1. AgPdF6 (space group P-1): DFT (r2SCAN) mean Bader basin volume (Ag) 14.8 Å³, mean Bader basin volume (Pd) 10.4 Å³, mean Bader basin volume (F) 13.5 Å³